Computed values

Formula  Symmetry  System  Method  Remark  Result  experimental value
Sc3Ta3Ga2N2  Amm2  -  PBEsol  -  DOS near EF (about ±0.4 eV) 0.491 states/eV per atom  -
In2GaSb3  P3m1  neutral In vacancy defect (Vac_In) (site 1 of 2), 24-atom simulation cell, with respect to the elemental phases  MACE-MPA-0 (machine-learned potential)  -  energy of formation 1.23 eV  -
SnWO4  I4_1md  neutral Sn vacancy defect (Vac_Sn), 24-atom simulation cell, with respect to the elemental phases  r²SCAN  -  energy of formation -0.43 eV  -
GaAl3N4  P-43m  neutral N vacancy, 32-atom cell, from the pure elements  PET-OMat-S+D3(BJ) (machine-learned potential)  -  energy of formation 4.13 eV  -
B20 NiSi  -  (001) surface plane, t_film = 6.7 Å  r²SCAN+rVV10  -  electron work function 4.72 eV  NiSi (Pnma): work function = 4.82 eV
HfTiS2Se2  -  substitutional In impurity at the Hf site (In_Hf) in a sheet, doped with 25% indium  PBEsol  -  DOS near EF (about ±0.4 eV) 0.171 states/eV per atom  -
ZrPtS4  Imma  -  PBEsol  -  CBM effective mass 0.40 m₀  -
SrPtZnGa  R3m  (11-20) surface, 10.9 Å film  r²SCAN+SOC  doubtful: it includes the strain energy of another functional's geometry  surface energy 0.97 J/m2  -
Sr4Hf2ZrNbO12  I4/mmm  -  MACE-MPA-0 (machine-learned potential)  doubtful: the cell and its end members may not have kept one structure  excess enthalpy over a mechanical mixture of P4/mmm Sr2HfNbO6 and P4/mmm Sr2HfZrO6 -13.75 meV/atom  -
Cs2AgAuI3Cl3  Fmm2  -  PBEsol  doubtful: it includes the strain energy of another functional's geometry  excess enthalpy over a mechanical mixture of Fmm2 Cs2Au2I3Cl3 and Fmm2 Cs2Ag2I3Cl3 8.791 meV/atom  -
Bi2Te2Se  R3m  sheet, 2 layers  r²SCAN+D3(BJ)  doubtful  electron affinity χ 5.06 eV  -
ordered Ge0.5Si0.5O2  Cmmm  (010) surface plane, t_film = 6.1 Å  r²SCAN+D3(BJ)  -  valence band maximum below the vacuum level 8.33 eV  -
WMoSe3S  -  sheet  r²SCAN  doubtful  valence band maximum below the vacuum level 5.40 eV  -
rocksalt AlN  -  (110) surface plane, t_film = 17.2 Å  MEAM (force field)  -  surface energy 2.70 J/m2  -
zincblende AlP  F-43m  -  PBE0  -  calculated maximum bandgap in the neighbourhood of the Fermi energy 3.180 eV; calculated highest occupied to lowest unoccupied eigenvalue gap 3.180 eV  band gap = 2.43 eV
rock-salt CdTe  Fm-3m  -  PBE+D3(BJ)  -  DOS near EF (about ±0.4 eV) 0.367 states/eV per atom  -